DFT results

Q: What does Boltzmann equation in PET-MAD, on a structure that the potential relaxed and DFT didn't give for monoclinic MgP₄ (P2₁/c, no. 14) (temperature: 300)?
A: The Tr(κ_L)/3 at 300 K (BTE, ML interatomic potential) is 7.55 W/m·K, the lattice thermal conductivity along the most conductive direction at 300 K from the Boltzmann transport equation with a machine-learned potential is 8.93 W/m·K, the lattice contribution to the thermal conductivity at 300 K, minimized over direction (Boltzmann equation, ML interatomic potential) is 6.00 W/m·K, the ratio of maximum to minimum directional lattice thermal conductivity at 300 K from the Boltzmann transport equation with a machine learning interatomic potential is 1.49, the Tr(κ_L)/3 of the isotope-pure crystal at 300 K from the phonon Boltzmann equation with an ML interatomic potential is 7.63 W/m·K and the average phonon linewidth as a percentage of frequency at 300 K from a BTE calculation with a machine learning potential (MLP) is 1.1 %.

Task: estimate the Boltzmann equation in PET-MAD, on a structure that the potential relaxed and DFT didn't result for rhombohedral HgLa₂O₆Th (R3̄m, no. 166) (temperature: 300).
Answer: Tr(κ_L)/3 at 300 K (BTE, ML interatomic potential) 5.03 W/m·K, Tr(κ_L)/3 of the isotope-pure crystal at 300 K from the phonon Boltzmann equation with an ML interatomic potential 5.03 W/m·K, average phonon linewidth as a percentage of frequency at 300 K from a BTE calculation with a machine learning potential (MLP) 2.7 %, off-diagonal share of the lattice thermal conductivity at 300 K in an MLIP-based BTE calculation 6 %, four-phonon scattering fraction for heat-carrying phonons at 300 K (BTE, MLIP) 4 % and MFP below which phonons contribute 50% of κ_lat at 300 K (ML potential, BTE) 43.9 nm

Q: What does Boltzmann equation in PET-OMat, on a structure that the potential relaxed and DFT didn't give for rhombohedral AsLiS₂Tm₂ (R3m, no. 160) (temperature: 300)?
A: The Tr(κ_L)/3 at 300 K (BTE, ML interatomic potential) is 4.59 W/m·K, the lattice thermal conductivity along the most conductive direction at 300 K from the Boltzmann transport equation with a machine-learned potential is 5.81 W/m·K, the lattice contribution to the thermal conductivity at 300 K, minimized over direction (Boltzmann equation, ML interatomic potential) is 2.15 W/m·K, the ratio of maximum to minimum directional lattice thermal conductivity at 300 K from the Boltzmann transport equation with a machine learning interatomic potential is 2.70, the Tr(κ_L)/3 of the isotope-pure crystal at 300 K from the phonon Boltzmann equation with an ML interatomic potential is 4.60 W/m·K and the average phonon linewidth as a percentage of frequency at 300 K from a BTE calculation with a machine learning potential (MLP) is 2.7 %.

Task: estimate the Boltzmann equation in PET-OMat, on a structure that the potential relaxed and DFT didn't result for hexagonal AsO₄Sm (P6₂22, no. 180) (temperature: 300).
Answer: Tr(κ_L)/3 at 300 K (BTE, ML interatomic potential) 1.54 W/m·K, lattice thermal conductivity along the most conductive direction at 300 K from the Boltzmann transport equation with a machine-learned potential 2.40 W/m·K, lattice contribution to the thermal conductivity at 300 K, minimized over direction (Boltzmann equation, ML interatomic potential) 1.11 W/m·K, ratio of maximum to minimum directional lattice thermal conductivity at 300 K from the Boltzmann transport equation with a machine learning interatomic potential 2.17, Tr(κ_L)/3 of the isotope-pure crystal at 300 K from the phonon Boltzmann equation with an ML interatomic potential 1.56 W/m·K and average phonon linewidth as a percentage of frequency at 300 K from a BTE calculation with a machine learning potential (MLP) 5.2 %

Q: What does Boltzmann equation in PET-MAD, on a structure that the potential relaxed and DFT didn't give for monoclinic Cd₂Ge₃O₈ (C2/m, no. 12) (temperature: 300)?
A: The Tr(κ_L)/3 at 300 K (BTE, ML interatomic potential) is 7.11 W/m·K, the lattice thermal conductivity along the most conductive direction at 300 K from the Boltzmann transport equation with a machine-learned potential is 8.94 W/m·K, the lattice contribution to the thermal conductivity at 300 K, minimized over direction (Boltzmann equation, ML interatomic potential) is 6.02 W/m·K, the ratio of maximum to minimum directional lattice thermal conductivity at 300 K from the Boltzmann transport equation with a machine learning interatomic potential is 1.49, the Tr(κ_L)/3 of the isotope-pure crystal at 300 K from the phonon Boltzmann equation with an ML interatomic potential is 7.21 W/m·K and the average phonon linewidth as a percentage of frequency at 300 K from a BTE calculation with a machine learning potential (MLP) is 2.1 %.

Q: What does Boltzmann equation in PET-MAD, on a structure that the potential relaxed and DFT didn't give for PdPt2S6 (P-31m) (temperature: 300)?
A: The Tr(κ_L)/3 at 300 K (BTE, ML interatomic potential) is 56.94 W/m·K, the lattice thermal conductivity along the most conductive direction at 300 K from the Boltzmann transport equation with a machine-learned potential is 83.28 W/m·K, the lattice contribution to the thermal conductivity at 300 K, minimized over direction (Boltzmann equation, ML interatomic potential) is 4.28 W/m·K, the ratio of maximum to minimum directional lattice thermal conductivity at 300 K from the Boltzmann transport equation with a machine learning interatomic potential is 19.47, the Tr(κ_L)/3 of the isotope-pure crystal at 300 K from the phonon Boltzmann equation with an ML interatomic potential is 60.05 W/m·K and the average phonon linewidth as a percentage of frequency at 300 K from a BTE calculation with a machine learning potential (MLP) is 0.2 %.

Q: What does Boltzmann equation in PET-MAD, on a structure that the potential relaxed and DFT didn't give for orthorhombic Fe₂RuTe₆ (Pnnm, no. 58) (temperature: 300)?
A: The Tr(κ_L)/3 at 300 K (BTE, ML interatomic potential) is 12.56 W/m·K, the lattice thermal conductivity along the most conductive direction at 300 K from the Boltzmann transport equation with a machine-learned potential is 13.60 W/m·K, the lattice contribution to the thermal conductivity at 300 K, minimized over direction (Boltzmann equation, ML interatomic potential) is 10.93 W/m·K, the ratio of maximum to minimum directional lattice thermal conductivity at 300 K from the Boltzmann transport equation with a machine learning interatomic potential is 1.24, the Tr(κ_L)/3 of the isotope-pure crystal at 300 K from the phonon Boltzmann equation with an ML interatomic potential is 13.23 W/m·K and the average phonon linewidth as a percentage of frequency at 300 K from a BTE calculation with a machine learning potential (MLP) is 0.5 %.

Task: estimate the Boltzmann equation in PET-MAD, on a structure that the potential relaxed and DFT didn't result for Cs2HfP2 (Ibam) (temperature: 300).
Answer: Tr(κ_L)/3 at 300 K (BTE, ML interatomic potential) 0.93 W/m·K, lattice thermal conductivity along the most conductive direction at 300 K from the Boltzmann transport equation with a machine-learned potential 1.91 W/m·K, lattice contribution to the thermal conductivity at 300 K, minimized over direction (Boltzmann equation, ML interatomic potential) 0.33 W/m·K, ratio of maximum to minimum directional lattice thermal conductivity at 300 K from the Boltzmann transport equation with a machine learning interatomic potential 5.83, Tr(κ_L)/3 of the isotope-pure crystal at 300 K from the phonon Boltzmann equation with an ML interatomic potential 0.93 W/m·K and average phonon linewidth as a percentage of frequency at 300 K from a BTE calculation with a machine learning potential (MLP) 3.4 %

Task: estimate the Boltzmann equation in PET-MAD, on a structure that the potential relaxed and DFT didn't result for orthorhombic CdO₃Te (Pnma, no. 62) (temperature: 300).
Answer: Tr(κ_L)/3 at 300 K (BTE, ML interatomic potential) 3.31 W/m·K, lattice thermal conductivity along the most conductive direction at 300 K from the Boltzmann transport equation with a machine-learned potential 3.67 W/m·K, lattice contribution to the thermal conductivity at 300 K, minimized over direction (Boltzmann equation, ML interatomic potential) 2.92 W/m·K, ratio of maximum to minimum directional lattice thermal conductivity at 300 K from the Boltzmann transport equation with a machine learning interatomic potential 1.26, Tr(κ_L)/3 of the isotope-pure crystal at 300 K from the phonon Boltzmann equation with an ML interatomic potential 3.33 W/m·K and average phonon linewidth as a percentage of frequency at 300 K from a BTE calculation with a machine learning potential (MLP) 3.5 %

Task: estimate the Boltzmann equation in PET-MAD, on a structure that the potential relaxed and DFT didn't result for CuZn2GaS4 (I-42m) (temperature: 300).
Answer: Tr(κ_L)/3 at 300 K (BTE, ML interatomic potential) 11.96 W/m·K, lattice thermal conductivity along the most conductive direction at 300 K from the Boltzmann transport equation with a machine-learned potential 12.02 W/m·K, lattice contribution to the thermal conductivity at 300 K, minimized over direction (Boltzmann equation, ML interatomic potential) 11.92 W/m·K, ratio of maximum to minimum directional lattice thermal conductivity at 300 K from the Boltzmann transport equation with a machine learning interatomic potential 1.01, Tr(κ_L)/3 of the isotope-pure crystal at 300 K from the phonon Boltzmann equation with an ML interatomic potential 12.12 W/m·K and average phonon linewidth as a percentage of frequency at 300 K from a BTE calculation with a machine learning potential (MLP) 2.5 %

Task: estimate the Boltzmann equation in PET-MAD, on a structure that the potential relaxed and DFT didn't result for tetragonal BaI₄Zn (I4₁/a, no. 88) (temperature: 300).
Answer: Tr(κ_L)/3 at 300 K (BTE, ML interatomic potential) 0.52 W/m·K, lattice thermal conductivity along the most conductive direction at 300 K from the Boltzmann transport equation with a machine-learned potential 0.60 W/m·K, lattice contribution to the thermal conductivity at 300 K, minimized over direction (Boltzmann equation, ML interatomic potential) 0.35 W/m·K, ratio of maximum to minimum directional lattice thermal conductivity at 300 K from the Boltzmann transport equation with a machine learning interatomic potential 1.70, Tr(κ_L)/3 of the isotope-pure crystal at 300 K from the phonon Boltzmann equation with an ML interatomic potential 0.52 W/m·K and average phonon linewidth as a percentage of frequency at 300 K from a BTE calculation with a machine learning potential (MLP) 4.0 %

Task: estimate the Boltzmann equation in PET-MAD, on a structure that the potential relaxed and DFT didn't result for PtTiO4 (Cmmm) (temperature: 300, grain: 20).
Answer: Tr(κ_L)/3 at 300 K (BTE, ML interatomic potential) 26.52 W/m·K, lattice thermal conductivity along the most conductive direction at 300 K from the Boltzmann transport equation with a machine-learned potential 43.53 W/m·K, lattice contribution to the thermal conductivity at 300 K, minimized over direction (Boltzmann equation, ML interatomic potential) 16.12 W/m·K, ratio of maximum to minimum directional lattice thermal conductivity at 300 K from the Boltzmann transport equation with a machine learning interatomic potential 2.70, Tr(κ_L)/3 of the isotope-pure crystal at 300 K from the phonon Boltzmann equation with an ML interatomic potential 26.71 W/m·K and average phonon linewidth as a percentage of frequency at 300 K from a BTE calculation with a machine learning potential (MLP) 2.2 %

Q: What does Boltzmann equation in PET-MAD, on a structure that the potential relaxed and DFT didn't give for hexagonal AuCo₂NaO₄ (P6̄m2, no. 187) (temperature: 300)?
A: The Tr(κ_L)/3 at 300 K (BTE, ML interatomic potential) is 38.11 W/m·K, the lattice thermal conductivity along the most conductive direction at 300 K from the Boltzmann transport equation with a machine-learned potential is 54.25 W/m·K, the lattice contribution to the thermal conductivity at 300 K, minimized over direction (Boltzmann equation, ML interatomic potential) is 5.85 W/m·K, the ratio of maximum to minimum directional lattice thermal conductivity at 300 K from the Boltzmann transport equation with a machine learning interatomic potential is 9.28, the Tr(κ_L)/3 of the isotope-pure crystal at 300 K from the phonon Boltzmann equation with an ML interatomic potential is 38.15 W/m·K and the four-phonon scattering fraction for heat-carrying phonons at 300 K (BTE, MLIP) is 6 %.

Q: What does Boltzmann equation in PET-MAD, on a structure that the potential relaxed and DFT didn't give for hexagonal Cs₃GeNa₂P₃ (P6̄2m, no. 189) (temperature: 300)?
A: The Tr(κ_L)/3 at 300 K (BTE, ML interatomic potential) is 1.47 W/m·K, the lattice thermal conductivity along the most conductive direction at 300 K from the Boltzmann transport equation with a machine-learned potential is 1.55 W/m·K, the lattice contribution to the thermal conductivity at 300 K, minimized over direction (Boltzmann equation, ML interatomic potential) is 1.31 W/m·K, the ratio of maximum to minimum directional lattice thermal conductivity at 300 K from the Boltzmann transport equation with a machine learning interatomic potential is 1.19, the Tr(κ_L)/3 of the isotope-pure crystal at 300 K from the phonon Boltzmann equation with an ML interatomic potential is 1.48 W/m·K and the average phonon linewidth as a percentage of frequency at 300 K from a BTE calculation with a machine learning potential (MLP) is 3.6 %.

Task: estimate the Boltzmann equation in PET-OMat, on a structure that the potential relaxed and DFT didn't result for orthorhombic CdNa₂Sb₂Yb (Pmc2₁, no. 26) (temperature: 300).
Answer: Tr(κ_L)/3 at 300 K (BTE, ML interatomic potential) 0.52 W/m·K, lattice thermal conductivity along the most conductive direction at 300 K from the Boltzmann transport equation with a machine-learned potential 0.65 W/m·K, lattice contribution to the thermal conductivity at 300 K, minimized over direction (Boltzmann equation, ML interatomic potential) 0.38 W/m·K, ratio of maximum to minimum directional lattice thermal conductivity at 300 K from the Boltzmann transport equation with a machine learning interatomic potential 1.70, Tr(κ_L)/3 of the isotope-pure crystal at 300 K from the phonon Boltzmann equation with an ML interatomic potential 0.52 W/m·K and average phonon linewidth as a percentage of frequency at 300 K from a BTE calculation with a machine learning potential (MLP) 6.1 %

Q: What does Boltzmann equation in PET-MAD, on a structure that the potential relaxed and DFT didn't give for tetragonal Li₂NaPS₄ (I4̄2m, no. 121) (temperature: 300)?
A: The Tr(κ_L)/3 at 300 K (BTE, ML interatomic potential) is 1.25 W/m·K, the lattice thermal conductivity along the most conductive direction at 300 K from the Boltzmann transport equation with a machine-learned potential is 1.42 W/m·K, the lattice contribution to the thermal conductivity at 300 K, minimized over direction (Boltzmann equation, ML interatomic potential) is 0.90 W/m·K, the ratio of maximum to minimum directional lattice thermal conductivity at 300 K from the Boltzmann transport equation with a machine learning interatomic potential is 1.57, the Tr(κ_L)/3 of the isotope-pure crystal at 300 K from the phonon Boltzmann equation with an ML interatomic potential is 1.26 W/m·K and the average phonon linewidth as a percentage of frequency at 300 K from a BTE calculation with a machine learning potential (MLP) is 7.3 %.

Task: estimate the Boltzmann equation in PET-OMat, on a structure that the potential relaxed and DFT didn't result for orthorhombic BaCdCs₂Sb₂ (Pmc2₁, no. 26) (temperature: 300).
Answer: Tr(κ_L)/3 at 300 K (BTE, ML interatomic potential) 0.33 W/m·K, lattice thermal conductivity along the most conductive direction at 300 K from the Boltzmann transport equation with a machine-learned potential 0.47 W/m·K, lattice contribution to the thermal conductivity at 300 K, minimized over direction (Boltzmann equation, ML interatomic potential) 0.19 W/m·K, ratio of maximum to minimum directional lattice thermal conductivity at 300 K from the Boltzmann transport equation with a machine learning interatomic potential 2.41, Tr(κ_L)/3 of the isotope-pure crystal at 300 K from the phonon Boltzmann equation with an ML interatomic potential 0.33 W/m·K and average phonon linewidth as a percentage of frequency at 300 K from a BTE calculation with a machine learning potential (MLP) 6.7 %

Task: estimate the Boltzmann equation in PET-MAD, on a structure that the potential relaxed and DFT didn't result for RbBaP (Pnma) (temperature: 300).
Answer: Tr(κ_L)/3 at 300 K (BTE, ML interatomic potential) 0.99 W/m·K, lattice thermal conductivity along the most conductive direction at 300 K from the Boltzmann transport equation with a machine-learned potential 1.09 W/m·K, lattice contribution to the thermal conductivity at 300 K, minimized over direction (Boltzmann equation, ML interatomic potential) 0.80 W/m·K, ratio of maximum to minimum directional lattice thermal conductivity at 300 K from the Boltzmann transport equation with a machine learning interatomic potential 1.37, Tr(κ_L)/3 of the isotope-pure crystal at 300 K from the phonon Boltzmann equation with an ML interatomic potential 0.99 W/m·K and average phonon linewidth as a percentage of frequency at 300 K from a BTE calculation with a machine learning potential (MLP) 3.1 %

Q: What does Boltzmann equation in PET-MAD, on a structure that the potential relaxed and DFT didn't give for rhombohedral AlO₃Rh (R3c, no. 161) (temperature: 300, grain: 20)?
A: The Tr(κ_L)/3 at 300 K (BTE, ML interatomic potential) is 35.40 W/m·K, the lattice thermal conductivity along the most conductive direction at 300 K from the Boltzmann transport equation with a machine-learned potential is 36.30 W/m·K, the lattice contribution to the thermal conductivity at 300 K, minimized over direction (Boltzmann equation, ML interatomic potential) is 34.95 W/m·K, the ratio of maximum to minimum directional lattice thermal conductivity at 300 K from the Boltzmann transport equation with a machine learning interatomic potential is 1.04, the Tr(κ_L)/3 of the isotope-pure crystal at 300 K from the phonon Boltzmann equation with an ML interatomic potential is 35.43 W/m·K and the average phonon linewidth as a percentage of frequency at 300 K from a BTE calculation with a machine learning potential (MLP) is 0.6 %.

Task: estimate the Boltzmann equation in PET-MAD, on a structure that the potential relaxed and DFT didn't result for trigonal Bi₂InNaO₆ (P3, no. 143) (temperature: 300).
Answer: Tr(κ_L)/3 at 300 K (BTE, ML interatomic potential) 2.01 W/m·K, lattice thermal conductivity along the most conductive direction at 300 K from the Boltzmann transport equation with a machine-learned potential 2.07 W/m·K, lattice contribution to the thermal conductivity at 300 K, minimized over direction (Boltzmann equation, ML interatomic potential) 1.97 W/m·K, ratio of maximum to minimum directional lattice thermal conductivity at 300 K from the Boltzmann transport equation with a machine learning interatomic potential 1.05, Tr(κ_L)/3 of the isotope-pure crystal at 300 K from the phonon Boltzmann equation with an ML interatomic potential 2.01 W/m·K and average phonon linewidth as a percentage of frequency at 300 K from a BTE calculation with a machine learning potential (MLP) 4.0 %

Task: estimate the Boltzmann equation in PET-OMat (on a structure that the potential relaxed and DFT didn't) result for ThNiSn (F-43m) (temperature: 300).
Answer: Tr(κ_L)/3 at 300 K (BTE, ML interatomic potential) 5.00 W/m·K, lattice thermal conductivity along the most conductive direction at 300 K from the Boltzmann transport equation with a machine-learned potential 5.00 W/m·K, lattice contribution to the thermal conductivity at 300 K, minimized over direction (Boltzmann equation, ML interatomic potential) 5.00 W/m·K, ratio of maximum to minimum directional lattice thermal conductivity at 300 K from the Boltzmann transport equation with a machine learning interatomic potential 1.00, Tr(κ_L)/3 of the isotope-pure crystal at 300 K from the phonon Boltzmann equation with an ML interatomic potential 5.00 W/m·K and average phonon linewidth as a percentage of frequency at 300 K from a BTE calculation with a machine learning potential (MLP) 1.6 %

Q: What does Boltzmann equation in PET-MAD, on a structure that the potential relaxed and DFT didn't give for rhombohedral perovskite AlLaO₃ (temperature: 300)?
A: The Tr(κ_L)/3 at 300 K (BTE, ML interatomic potential) is 11.69 W/m·K, the lattice thermal conductivity along the most conductive direction at 300 K from the Boltzmann transport equation with a machine-learned potential is 12.84 W/m·K, the lattice contribution to the thermal conductivity at 300 K, minimized over direction (Boltzmann equation, ML interatomic potential) is 11.12 W/m·K, the ratio of maximum to minimum directional lattice thermal conductivity at 300 K from the Boltzmann transport equation with a machine learning interatomic potential is 1.16, the Tr(κ_L)/3 of the isotope-pure crystal at 300 K from the phonon Boltzmann equation with an ML interatomic potential is 11.70 W/m·K and the average phonon linewidth as a percentage of frequency at 300 K from a BTE calculation with a machine learning potential (MLP) is 2.1 %.
Experiment gives it a thermal conductivity of 0.32 W/(cm K), or 32 W/(m K) (single crystal, substrate at superconducting YBCO bolometer operating temperature).

Task: estimate the Boltzmann equation in PET-MAD, on a structure that the potential relaxed and DFT didn't result for hexagonal CuO₂Rh (P6₃/mmc, no. 194) (temperature: 300).
Answer: Tr(κ_L)/3 at 300 K (BTE, ML interatomic potential) 55.65 W/m·K, lattice thermal conductivity along the most conductive direction at 300 K from the Boltzmann transport equation with a machine-learned potential 58.64 W/m·K, lattice contribution to the thermal conductivity at 300 K, minimized over direction (Boltzmann equation, ML interatomic potential) 49.69 W/m·K, ratio of maximum to minimum directional lattice thermal conductivity at 300 K from the Boltzmann transport equation with a machine learning interatomic potential 1.18, Tr(κ_L)/3 of the isotope-pure crystal at 300 K from the phonon Boltzmann equation with an ML interatomic potential 57.61 W/m·K and average phonon linewidth as a percentage of frequency at 300 K from a BTE calculation with a machine learning potential (MLP) 1.6 %

Q: What does Boltzmann equation in PET-OMat, on a structure that the potential relaxed and DFT didn't give for CsAg3Dy2S5 (Cmcm) (temperature: 300)?
A: The Tr(κ_L)/3 at 300 K (BTE, ML interatomic potential) is 0.93 W/m·K, the lattice thermal conductivity along the most conductive direction at 300 K from the Boltzmann transport equation with a machine-learned potential is 1.23 W/m·K, the lattice contribution to the thermal conductivity at 300 K, minimized over direction (Boltzmann equation, ML interatomic potential) is 0.69 W/m·K, the ratio of maximum to minimum directional lattice thermal conductivity at 300 K from the Boltzmann transport equation with a machine learning interatomic potential is 1.78, the Tr(κ_L)/3 of the isotope-pure crystal at 300 K from the phonon Boltzmann equation with an ML interatomic potential is 0.93 W/m·K and the average phonon linewidth as a percentage of frequency at 300 K from a BTE calculation with a machine learning potential (MLP) is 6.3 %.